Calculations on La2Ru2Al (Immm, #71) with MVS yield a D(E) averaged from about 0.2 eV below to about 0.2 eV above EF of 0.614 states/eV per atom.
Calculations on Ge2TeSe2S4 (C2/m, #12) with LDA (remark: doubtful: it includes the strain energy of another functional's geometry) yield an enthalpy of mixing ΔH_mix from the C2/m end members Ge2TeSe6 and Ge2TeS6 of 17.59 meV/atom.
Calculations on S at the P position (S(P)) (next to 3 Mo and 3 W) in TaW2MoP4 (P3m1, #156) (site fraction 1/16) with HSE06 yield a substitutional energy of 0.98 eV.
With r²SCAN, we obtain for a neutral Ga vacancy in GaAl3As2Sb2 (P-4m2) (32-atom cell) an average nearest-neighbor outward relaxation at the defect site of -0.304 Å and a largest displacement of a host atom of 0.309 Å.
Calculations on V substituting for Sn in Ca2SnO4 (Imma) (1 in 4) with r²SCAN yield a net magnetic moment of the simulation cell (spin only) of 1 Bohr magnetons and a highest spin magnetic moment among all atomic sites of 0.853 Bohr magnetons.
With MACE-MPA-0 (machine-learned potential), we obtain for Ag at the Ir position (Ag(Ir)) in Y4IrIn (F-43m, #216) (site fraction 1/4) a substitutional energy of 1.70 eV.
Calculations on Re substituting for Sr in cubic SrTiO3 (Pm-3m) (1 in 8) with N12 (remark: doubtful: it includes the strain energy of another functional's geometry) yield a substitutional energy of 11.61 eV.
Calculations on Mn2CoNi (C2/m) with MACE-MPA-0 (machine-learned potential) yield a Debye temperature (elastic) of 429.0 K.
With r²SCAN, we obtain for a neutral Sn-on-Zr antisite (Sn(Zr)) in SnZrCl6 (R-3, #148) (supercell of 32 atoms) a theoretical largest Eg near the Fermi energy of 1.869 eV and a theoretical energy separation between the highest filled and lowest empty states of 1.869 eV.
With GGA-PBEsol, we obtain for the (010) surface of Co5PdNi6 (Cmmm) (10.4 Å film) a magnetic moment per atom of 1.13 μ_B/atom.
With rVV10, we obtain for a neutral Mn vacancy (next to 4 Cr and 4 V) in VCr2Mn3 (P4/mmm) (24-atom cell) a D(E) averaged from about 0.4 eV below to about 0.4 eV above EF of 1.252 states/eV per atom.
Calculations on the (11-20) surface of TiCrC (R3m) (10.3 Å film) with WC yield a D(E) averaged from about 0.2 eV below to about 0.2 eV above EF of 0.886 states/eV per atom.
Calculations on the (11-20) face of YAlCO (R-3m, #166) (5.2 Å thick layer) with N12 yield an ionisation energy of 2.97 eV.
With GGA-PBEsol, we obtain for Rb2CuAuCl6 (I4/mmm, #139) a conduction-band effective mass of 0.20 m_e.
With PET-OMat-S (machine-learned potential), we obtain for Ti2Co6B (Fm-3m, #225) a mean atomic volume of 10.9 Å³ per atom.
Calculations on the (100) face of Fe2Pd8Sb (C2/m, #12) (6.7 Å thick layer) with HSE06 (remark: doubtful) yield a spin polarization near EF of -15.92 %.
When BaSi2 (orthorhombic, BaSi2 type, Pnma) is measured, the band gap is 1.3 eV (300 K, indirect; one of two listed values). Calculations on BaSi2 (P4332) with HISS yield a theoretical largest Eg near the Fermi energy of 0.513 eV and a theoretical energy separation between the highest filled and lowest empty states of 0.513 eV.
Calculations on LaCoBC (P4/nmm, #129) with GGA-PBEsol yield an incompressibility of 139 GPa.
With PBEsol+DMFT, we obtain for Sc3NiGa2Al3 (P31m, #157) a largest lasting magnetic moment of any d shell in the paramagnetic regime of 0.014 Bohr magnetons and a max. d-shell μ_inst of 0.990 Bohr magnetons.
With HISS, we obtain for bismuth(III) fluoride (P-3c1, #165) a theoretical smallest direct gap of 7.586 eV.
Calculations on the (110) face of BaSrPdAg (F-43m, #216) (8.1 Å thick layer) with HSE06 yield a work function Φ of 2.38 eV.
Calculations on the (010) face of double perovskite MgLa2IrO6 (8.4 Å thick layer) with HISS yield a highest spin magnetic moment among all atomic sites of 0.600 Bohr magnetons.
With r²SCAN, we obtain for Cr substituting for Al (6-fold site) in δ-Al3Ni2 (P-3m1) (1 in 18) a substitutional energy of 2.12 eV.
With GAM, we obtain for a film with its surfaces parallel to the (110) planes of Ti2TaIr (t ≈ 9 Å, outermost Ir atoms replaced with Ni) a D(E) averaged from about 0.2 eV below to about 0.2 eV above EF of 1.040 states/eV per atom.